Computed values

Crystal; Case; Method; Result
gaseous ZrMe(OMe)⁻; doublet, anion of: methoxo(methyl)zirconium; ωB97X-D3(BJ); "central atom–ligand distance d(Zr–C) 2.271 Å; Zr-O internuclear distance 1.963 Å; θ(C–Zr–O) 141 °"
gaseous Zr(iPr)(OMe)3; -; PBE0-D3(BJ); "r(Zr-C) between the central atom and the ligand 2.244 Å; r(Zr-O) between the central atom and the ligand 1.924 Å; intrinsic atomic orbital partial charge on the central zirconium 1.53 e; Bader charge of the central Zr atom 2.50 e"
gaseous Zr(CH2tBu)Cl3⁻; doublet, anion of: trichloro(neopentyl)zirconium; ωB97X-D3(BJ); "central atom–ligand distance d(Zr–C) 2.266 Å; central atom–ligand distance d(Zr–Cl) 2.444 Å; narrowest C–Zr–Cl angle 97 °; widest C–Zr–Cl angle 123 °; θ_min(Cl–Zr–Cl) 104 °; widest Cl–Zr–Cl angle 132 °"